First-principles data

Calculations on Al_ad on free-standing ML InSe with dielectric-dependent range-separated hybrid r2SCAN (remark: depends on the cell's size; the same atoms are lower as another defect; such values missed their lab check) yield an E(0/-) - E_VBM of 2.67 eV, an E_CBM - E(0/-) of 0.51 eV and a (0/-1) charge transition level relative to the vacuum level of -4.27 eV.
Calculations on N_W point defect in suspended monolayer WSi2N4 with dielectric-dependent range-separated hybrid r2SCAN (remark: such values missed their lab check) yield an E(-/2-) - E_VBM of 2.87 eV, an E_CBM - E(-/2-) of 0.39 eV and a (-1/-2) charge transition level relative to the vacuum level of -2.92 eV.
With HSE06, we obtain for an interstitial carbon atom in alpha-GeSe (remark: a lower state may be missing; not converged with the cell's size; a charge may not be stable; this method missed its lab check) an E(+/0) - E_VBM of 0.33 eV and an E_CBM - E(+/0) of 1.03 eV.
Calculations on interstitial Ni in wurtzite CdSe [P63mc] with HSE06 (remark: a lower state may be missing; spin-orbit coupling matters here, and is left out; less sure for a partly filled d or f shell; a charge may not be stable; this method missed its lab check) yield an E(2+/+) - E_VBM of 0.16 eV and an E_CBM - E(2+/+) of 1.42 eV.